Computed values

PbSrSn2O6 (space group P4/mmm) | DFT (PBE) | E_f -1.73 eV atom⁻¹
NaLiTa2O6 (space group R3) | DFT (PBEsol) (remark: doubtful) | E_f -2.74 eV atom⁻¹